First-principles data

Calculations on the reaction Ge-O-H* + GaMe3 → Ge-O-GaMe2* + CH4 (next cycle's ligand exchange; following O-H* + GeCl4 → O-GeCl3* + HCl and then O-GeCl3* + H2O → O-GeCl2(OH)* + HCl and then O-GeCl2(OH)* + H2O → O-GeCl(OH)2* + HCl and then O-GeCl(OH)2* + H2O → O-Ge(OH)3* + HCl; the grafted Ge is bonded to one O of the surface) on hydroxylated α-cristobalite SiO2(101) (single silanols, 4.9 OH/nm²) (1.63 nm² surface cell) with RPBE//r²SCAN+rVV10 (remark: r2SCAN+rVV10 missed its lab check on barriers) yield a forward barrier from the adsorbed state of 0.64 eV, a saddle-point energy relative to the reactant asymptote of 0.84 eV, an Ea,rev (from adsorbed products) of 1.48 eV and an overall ΔE‡ including the desorption step (greatest rise from any state to any that follows it) of 0.84 eV.